Simulation summary

1. hafnium adatom on molybdenum (211): r²SCAN+rVV10 (remark: the slab's magnetism may be an artefact) ΔEex (exchange with a surface atom) -0.130 eV
2. single W adatom on one pseudomorphic layer of Ru grown on Cu(111): PBEsol (remark: the adatom is metastable, as it's lower once it enters or rearranges the surface; the adatom is partly embedded, or the surface buckles under it; the added element's arrangement is assumed) ΔEex (exchange with a surface atom) -0.724 eV
3. platinum adatom on nickel (100): RPBE ΔEex (exchange with a surface atom) -0.044 eV
4. a single Au adatom on Al(111) under 1.5% of biaxial compression: r²SCAN+rVV10 ΔEex (exchange with a surface atom) 0.284 eV